Calculated properties

AgCuAl6 (P4/mmm) was studied in LDA, where its electronic density of states near the Fermi level (within about 0.2 eV) equals 0.353 states/eV per atom.